Simulation summary

KIn₂PTe₂ (P4̄m2), temperature: 300, mass of: K, mass: 6.9 by Boltzmann equation in r²SCAN+rVV10, with K's mass set to 6.9 => share of the lattice thermal conductivity that is tunnelling between modes at 300 K by the Boltzmann equation in r2SCAN, with one element's mass changed 2.00 %, share of the heat-carrying phonons' scattering that is by four-phonon collisions at 300 K by the Boltzmann equation in r2SCAN, with one element's mass changed 15.7 %, free path beyond which half of the heat is carried at 300 K by the Boltzmann equation in r2SCAN, with one element's mass changed 28.2 nm, lattice thermal conductivity along a at 300 K by the Boltzmann equation in r2SCAN, with one element's mass changed 4.11 W/(m K), lattice thermal conductivity along b at 300 K by the Boltzmann equation in r2SCAN, with one element's mass changed 4.11 W/(m K), lattice thermal conductivity along c at 300 K by the Boltzmann equation in r2SCAN, with one element's mass changed 1.43 W/(m K)
MgPtTeO6 (P42nm), temperature: 300, mass of: Mg, mass: 65.4 by Boltzmann equation in r²SCAN, with Mg's mass set to 65.4 => share of the lattice thermal conductivity that is tunnelling between modes at 300 K by the Boltzmann equation in r2SCAN, with one element's mass changed 1.11 %, share of the heat-carrying phonons' scattering that is by four-phonon collisions at 300 K by the Boltzmann equation in r2SCAN, with one element's mass changed 5.7 %, free path beyond which half of the heat is carried at 300 K by the Boltzmann equation in r2SCAN, with one element's mass changed 102.3 nm, lattice thermal conductivity along a at 300 K by the Boltzmann equation in r2SCAN, with one element's mass changed 24.98 W/(m K), lattice thermal conductivity along b at 300 K by the Boltzmann equation in r2SCAN, with one element's mass changed 24.98 W/(m K), lattice thermal conductivity along c at 300 K by the Boltzmann equation in r2SCAN, with one element's mass changed 32.67 W/(m K)
SnSi (F4̄3m), temperature: 300, mass of: Si, mass: 72.6 by Boltzmann equation in r²SCAN+rVV10, with Si's mass set to 72.6 => share of the lattice thermal conductivity that is tunnelling between modes at 300 K by the Boltzmann equation in r2SCAN, with one element's mass changed 0.65 %, share of the heat-carrying phonons' scattering that is by four-phonon collisions at 300 K by the Boltzmann equation in r2SCAN, with one element's mass changed 12.9 %, free path beyond which half of the heat is carried at 300 K by the Boltzmann equation in r2SCAN, with one element's mass changed 448.0 nm, lattice thermal conductivity along a at 300 K by the Boltzmann equation in r2SCAN, with one element's mass changed 50.57 W/(m K), lattice thermal conductivity along b at 300 K by the Boltzmann equation in r2SCAN, with one element's mass changed 50.57 W/(m K), lattice thermal conductivity along c at 300 K by the Boltzmann equation in r2SCAN, with one element's mass changed 50.57 W/(m K)
KBeH₃ (P6₃/mmc), temperature: 300, mass of: Be, mass: 24.3 by Boltzmann equation in r²SCAN, with Be's mass set to 24.3 => share of the lattice thermal conductivity that is tunnelling between modes at 300 K by the Boltzmann equation in r2SCAN, with one element's mass changed 4.00 %, share of the heat-carrying phonons' scattering that is by four-phonon collisions at 300 K by the Boltzmann equation in r2SCAN, with one element's mass changed 25.0 %, free path beyond which half of the heat is carried at 300 K by the Boltzmann equation in r2SCAN, with one element's mass changed 9.4 nm, lattice thermal conductivity along a at 300 K by the Boltzmann equation in r2SCAN, with one element's mass changed 4.16 W/(m K), lattice thermal conductivity along b at 300 K by the Boltzmann equation in r2SCAN, with one element's mass changed 4.16 W/(m K), lattice thermal conductivity along c at 300 K by the Boltzmann equation in r2SCAN, with one element's mass changed 15.72 W/(m K)
Al₂WO₆ (P4₂/mnm), temperature: 300, mass of: W, mass: 27.0 by Boltzmann equation in r²SCAN, with W's mass set to 27 => share of the lattice thermal conductivity that is tunnelling between modes at 300 K by the Boltzmann equation in r2SCAN, with one element's mass changed 4.50 %, share of the heat-carrying phonons' scattering that is by four-phonon collisions at 300 K by the Boltzmann equation in r2SCAN, with one element's mass changed 4.0 %, free path beyond which half of the heat is carried at 300 K by the Boltzmann equation in r2SCAN, with one element's mass changed 30.8 nm, lattice thermal conductivity along a at 300 K by the Boltzmann equation in r2SCAN, with one element's mass changed 20.63 W/(m K), lattice thermal conductivity along b at 300 K by the Boltzmann equation in r2SCAN, with one element's mass changed 20.63 W/(m K), lattice thermal conductivity along c at 300 K by the Boltzmann equation in r2SCAN, with one element's mass changed 21.93 W/(m K)
Sr₂CaNb₄O₈Te (P2₁/m), temperature: 300, mass of: Ca, mass: 137.3 by Boltzmann equation in r²SCAN, with Ca's mass set to 137.3 => share of the lattice thermal conductivity that is tunnelling between modes at 300 K by the Boltzmann equation in r2SCAN, with one element's mass changed 3.31 %, share of the heat-carrying phonons' scattering that is by four-phonon collisions at 300 K by the Boltzmann equation in r2SCAN, with one element's mass changed 4.9 %, free path beyond which half of the heat is carried at 300 K by the Boltzmann equation in r2SCAN, with one element's mass changed 19.6 nm, lattice thermal conductivity along a at 300 K by the Boltzmann equation in r2SCAN, with one element's mass changed 12.46 W/(m K), lattice thermal conductivity along b at 300 K by the Boltzmann equation in r2SCAN, with one element's mass changed 12.51 W/(m K), lattice thermal conductivity along c at 300 K by the Boltzmann equation in r2SCAN, with one element's mass changed 1.92 W/(m K)
sulvanite-type Cu₃VTe₄, temperature: 300, mass of: V, mass: 181.0 by Boltzmann equation in r²SCAN, with V's mass set to 181 => share of the lattice thermal conductivity that is tunnelling between modes at 300 K by the Boltzmann equation in r2SCAN, with one element's mass changed 0.82 %, share of the heat-carrying phonons' scattering that is by four-phonon collisions at 300 K by the Boltzmann equation in r2SCAN, with one element's mass changed 9.0 %, free path beyond which half of the heat is carried at 300 K by the Boltzmann equation in r2SCAN, with one element's mass changed 118.9 nm, lattice thermal conductivity along a at 300 K by the Boltzmann equation in r2SCAN, with one element's mass changed 5.79 W/(m K), lattice thermal conductivity along b at 300 K by the Boltzmann equation in r2SCAN, with one element's mass changed 5.79 W/(m K), lattice thermal conductivity along c at 300 K by the Boltzmann equation in r2SCAN, with one element's mass changed 5.79 W/(m K)
SrBe₃O₄ (P6̄2c), temperature: 300, mass of: Sr, mass: 16.0 by Boltzmann equation in r²SCAN, with Sr's mass set to 16 => share of the lattice thermal conductivity that is tunnelling between modes at 300 K by the Boltzmann equation in r2SCAN, with one element's mass changed 5.00 %, share of the heat-carrying phonons' scattering that is by four-phonon collisions at 300 K by the Boltzmann equation in r2SCAN, with one element's mass changed 8.0 %, free path beyond which half of the heat is carried at 300 K by the Boltzmann equation in r2SCAN, with one element's mass changed 12.4 nm, lattice thermal conductivity along a at 300 K by the Boltzmann equation in r2SCAN, with one element's mass changed 12.06 W/(m K), lattice thermal conductivity along b at 300 K by the Boltzmann equation in r2SCAN, with one element's mass changed 12.06 W/(m K), lattice thermal conductivity along c at 300 K by the Boltzmann equation in r2SCAN, with one element's mass changed 11.35 W/(m K)
ZrGe₂O₆ (P3̄1m), temperature: 300, mass of: Ge, mass: 118.7 by Boltzmann equation in r²SCAN, with Ge's mass set to 118.7 => share of the lattice thermal conductivity that is tunnelling between modes at 300 K by the Boltzmann equation in r2SCAN, with one element's mass changed 2.00 %, share of the heat-carrying phonons' scattering that is by four-phonon collisions at 300 K by the Boltzmann equation in r2SCAN, with one element's mass changed 2.0 %, free path beyond which half of the heat is carried at 300 K by the Boltzmann equation in r2SCAN, with one element's mass changed 51.4 nm, lattice thermal conductivity along a at 300 K by the Boltzmann equation in r2SCAN, with one element's mass changed 17.04 W/(m K), lattice thermal conductivity along b at 300 K by the Boltzmann equation in r2SCAN, with one element's mass changed 17.04 W/(m K), lattice thermal conductivity along c at 300 K by the Boltzmann equation in r2SCAN, with one element's mass changed 15.01 W/(m K)
LuAlTeO₆ (P312), temperature: 300, mass of: Lu, mass: 87.6 by Boltzmann equation in r²SCAN, with Lu's mass set to 87.6 => share of the lattice thermal conductivity that is tunnelling between modes at 300 K by the Boltzmann equation in r2SCAN, with one element's mass changed 1.15 %, share of the heat-carrying phonons' scattering that is by four-phonon collisions at 300 K by the Boltzmann equation in r2SCAN, with one element's mass changed 2.5 %, free path beyond which half of the heat is carried at 300 K by the Boltzmann equation in r2SCAN, with one element's mass changed 53.7 nm, lattice thermal conductivity along a at 300 K by the Boltzmann equation in r2SCAN, with one element's mass changed 15.26 W/(m K), lattice thermal conductivity along b at 300 K by the Boltzmann equation in r2SCAN, with one element's mass changed 15.26 W/(m K), lattice thermal conductivity along c at 300 K by the Boltzmann equation in r2SCAN, with one element's mass changed 12.09 W/(m K)
AcAlO3 (Pm-3m), temperature: 300, mass of: Ac, mass: 27.0 by Boltzmann equation in r²SCAN, with Ac's mass set to 27 => share of the lattice thermal conductivity that is tunnelling between modes at 300 K by the Boltzmann equation in r2SCAN, with one element's mass changed 2.00 %, share of the heat-carrying phonons' scattering that is by four-phonon collisions at 300 K by the Boltzmann equation in r2SCAN, with one element's mass changed 8.0 %, free path beyond which half of the heat is carried at 300 K by the Boltzmann equation in r2SCAN, with one element's mass changed 25.9 nm, lattice thermal conductivity along a at 300 K by the Boltzmann equation in r2SCAN, with one element's mass changed 26.23 W/(m K), lattice thermal conductivity along b at 300 K by the Boltzmann equation in r2SCAN, with one element's mass changed 26.23 W/(m K), lattice thermal conductivity along c at 300 K by the Boltzmann equation in r2SCAN, with one element's mass changed 26.23 W/(m K)
PdPtS2 (Pmmm), temperature: 300, mass of: S, mass: 79.0 by Boltzmann equation in r²SCAN, with S's mass set to 79 => share of the lattice thermal conductivity that is tunnelling between modes at 300 K by the Boltzmann equation in r2SCAN, with one element's mass changed 0.00 %, share of the heat-carrying phonons' scattering that is by four-phonon collisions at 300 K by the Boltzmann equation in r2SCAN, with one element's mass changed 8.0 %, free path beyond which half of the heat is carried at 300 K by the Boltzmann equation in r2SCAN, with one element's mass changed 141.1 nm, lattice thermal conductivity along a at 300 K by the Boltzmann equation in r2SCAN, with one element's mass changed 50.05 W/(m K), lattice thermal conductivity along b at 300 K by the Boltzmann equation in r2SCAN, with one element's mass changed 32.64 W/(m K), lattice thermal conductivity along c at 300 K by the Boltzmann equation in r2SCAN, with one element's mass changed 28.88 W/(m K)